* Sc-Ni-Al compound ScNiAl4 (space group Cmcm, #63): r2SCAN formation energy -0.53 eV/atom
* manganese telluride MnTe (space group P63/mmc, #194): r2SCAN+rVV10 electron effective mass 0.61 m_e
* CaThB2N2 (space group Amm2): r2SCAN volume 12.9 Å³/atom
* In2O2IBr (space group Pmm2, #25): r2SCAN+rVV10 density 5.71 g/cm³, energy above competing phases 22 meV/atom, cohesive energy 3.72 eV/atom
* La6RuPt (space group P21/m): PBEsol formation energy -0.39 eV/atom
* NiCr2Se3S (space group Cm, #8): r2SCAN hole mass in the heaviest direction 1.52 mₑ, holes' distance to the next band at their edge 0.08 eV, electrons' least distance to the next band, among the states near their edge 0.17 eV, holes' least distance to the next band, among the states near their edge 0.00 eV
* LiMgSb (space group P63mc): r2SCAN+rVV10 magnetic moment 0.00 μB/atom
* Ti-W-Re compound TiWRe2 (space group Fm-3m, #225): r2SCAN, from the optical spectrum plasma energy of the free electrons 3.93 eV
* double perovskite Rb2LiYBr6: r2SCAN volume 33.0 Å³/atom
* Li-Ir-Al compound LiIrAl2 (space group Fm-3m, #225): r2SCAN, from the Fermi surface mean plasma frequency 7.32 eV
* manganese niobium oxide MnNbO4 (space group I41md, #109): r2SCAN+rVV10 largest atomic moment 3.28 μB, magnetisation 0.70 T, lead of parallel spins over the best other order 17 meV per magnetic atom
* MoNiB2 (space group Pnma): r2SCAN theoretical band gap 0.00 eV
* Ca4Hg3Zn4F18 (space group P-1): HSE06 theoretical band gap 3.13 eV
* sodium yttrium molybdenum oxide NaYMo2O8 (space group I-4, #82): a calculation of effective masses (r2SCAN on HSE06's structure, without spin-orbit coupling) mean hole mass 3.36 mₑ, density-of-states mass of the electrons 3.95 mₑ, electron mass in the lightest direction 1.59 mₑ, electron mass in the heaviest direction 34.29 mₑ, electrons' distance to the next band at their edge 0.55 eV, density-of-states mass of the holes 6.35 mₑ
* KNbOBr4 (space group C2, #5), ISPIN = 1: r2SCAN+rVV10 density 4.10 g/cm³, cohesive energy 4.06 eV/atom
* Cu3Ga4AsSe6 (space group R3, #146): r2SCAN density-of-states mass of the electrons 0.08 mₑ, electron mass in the lightest direction 0.09 mₑ, electron mass in the heaviest direction 0.09 mₑ, electrons' distance to the next band at their edge 2.27 eV, density-of-states mass of the holes 2.32 mₑ, hole mass in the lightest direction 0.75 mₑ
* PbYBiSe4 (space group P2/m): r2SCAN, of the electrons alone, at long wavelengths refractive index 3.683, birefringence 0.115
* potassium scandium osmium oxide KScOsO6 (space group F-43m, #216): r2SCAN formation energy -1.92 eV/atom
* sodium thallium oxide NaTlO (space group R3m, #160): HSE06 theoretical least direct gap 2.64 eV
* sodium tin oxide Na2SnO3 (space group C2/m, #12): r2SCAN+rVV10 lowest optical vibration at Γ 126 cm⁻¹, highest vibration at Γ, with the longitudinal shift 611 cm⁻¹
* potassium lithium bismuth oxide KLi6BiO6 (space group R-3m, #166): HSE06 theoretical least direct gap 3.56 eV, density 4.34 g/cm³, energy above competing phases -61 meV/atom
* CsHgScI6 (space group R3): r2SCAN+rVV10 volume 44.0 Å³/atom
* YSeI (space group Pmmn, #59): r2SCAN+rVV10 density 4.65 g/cm³, energy above competing phases -10 meV/atom, cohesive energy 4.78 eV/atom
* NaVMoO6 (space group P1): r2SCAN volume 12.3 Å³/atom
* Nb-Pt compound Nb5Pt3 (space group Fmmm, #69): r2SCAN volume 16.9 Å³/atom
* ScSn2TaO6 (space group R3m): r2SCAN magnetic moment 0.00 μB/atom
* zinc platinum oxide Zn4PtO5 (space group P42/mmc, #131), temperature: 300: Boltzmann equation in PET-MAD, on a structure that the potential relaxed and DFT didn't share of the lattice thermal conductivity that is tunnelling between modes at 300 K by the Boltzmann equation in a learned potential 1 %, share of the heat-carrying phonons' scattering that is by four-phonon collisions at 300 K by the Boltzmann equation in a learned potential 11 %, free path beyond which half of the heat is carried at 300 K by the Boltzmann equation in a learned potential 59.1 nm
* cadmium nickel fluoride CdNiF6 (space group P312, #149): r2SCAN+U bulk modulus 63 GPa
* thallium mercury bromide Tl2HgBr4 (space group P21, #4): r2SCAN+rVV10 density 6.52 g/cm³, energy above competing phases 36 meV/atom, cohesive energy 2.39 eV/atom
* SnF2 (space group Ama2): r2SCAN density 4.80 g/cm³, energy above competing phases 38 meV/atom, cohesive energy 4.04 eV/atom [experimental value: SnF2 (C2/c): cohesive energy 3.81 eV per atom (heats of formation); SnF2 (monoclinic, C2/c): density 4.85 g/cm³]
* Li-V-Os compound LiV2Os (space group F-43m, #216): r2SCAN volume 13.0 Å³/atom
* Ge7Sb2Se10 (space group R-3m, #166): HSE06 theoretical band gap 0.28 eV